[r²SCAN+rVV10] Br2 on clean Cu(111), coverage 1.14 per nm², reacted: split into 2 × Br (on Cu), 1 Br-Br bond opened: shortest bond length between an Br atom of the adsorbate and an Cu atom of the surface = 2.48 angstrom